Simulation summary

LC-ωPBE-D3(BJ)/SMD//B3LYP-D4 gives Si–Ge bond oxidation by aqueous H2O2/HCl in the Si(GeH3)(OH)2-GeH3 cluster model of SiGe (multi-step oxidation pathway, 3 extra explicit waters, 1 mol L⁻¹ pre-associated etchant) (remark: this method missed its lab check; the change with temperature is unreliable; ωB97M-V's barriers for Ge and SiGe are far above those from measured etch rates) a log10 of the Eyring rate per bond in s⁻¹ (80 °C, 1 mol/L of preassociated etchant) of -5.0.
HISS gives a Si dangling bond back-bonded to three Si atoms near the SiO2/Si(001) interface (0.7 Å into the Si from interface 2, total charge +1, reaction: Si-H + H on an anion → bare Si + H2) (remark: one path at one site in one model; an end point may not be fully relaxed; the same calculation in HSE06 missed its lab check) a reverse barrier of 0.33 eV.